Task: estimate the HSE06 with spin–orbit coupling result for electrons in Sr6ScAl(BO3)6 in R-3 (remark: The electrons are so heavy that they may hop rather than move in bands, which the calculation assumes).
Answer: S (600 K, doping 1e+18 cm⁻³) -813 μV K⁻¹, S (600 K, doping 1e+19 cm⁻³) -614 μV K⁻¹, S (600 K, doping 1e+20 cm⁻³) -416 μV K⁻¹ and S (600 K, doping 1e+21 cm⁻³) -213 μV K⁻¹

Q: What does r2SCAN meta-GGA give for Mg2GeSiN4 in Pmn2_1?
A: The m_pol (holes) is 3.6 m_0.

Task: estimate the r2SCAN meta-GGA result for thallium on top of InAlP2(110).
Answer: areal energy density of the interface 0.70 J/m²

Task: estimate the r2SCAN with spin–orbit coupling result for VFeAl in I4mm.
Answer: MAE/V 0.22 MJ/m³, E_MCA 0.027 meV per magnetic atom, μ₀H_K 2.5 T, magnetic hardness parameter 2.36 and theoretical maximum energy product 10 kJ/m³

Task: estimate the r2SCAN meta-GGA result for Ba6Sn2P in P21/c.
Answer: energy above hull (E_hull) 40 meV per atom, cohesive energy 3.28 eV per atom and formation energy E_f calculated with spin–orbit coupling (SOC) -0.821 eV per atom

Task: estimate the HSE06 hybrid DFT result for a Sn substitutional on As in boron subarsenide in R-3m.
Answer: acceptor ionization energy (−/0) 1.08 eV and Ec − ε(−/0) 2.32 eV

Task: estimate the r2SCAN meta-GGA result for SrCa8Ir2 in C2/m.
Answer: magnitude of e²qQ/h at the Ir site 94.0 MHz and highest NQR transition frequency for Ir 48.0 MHz

Task: estimate the r2SCAN meta-GGA result for a random alloy of Cu2Cd0.25Fe0.75GeSe4 in I-42m.
Answer: net spin moment ms 0.00 μB per atom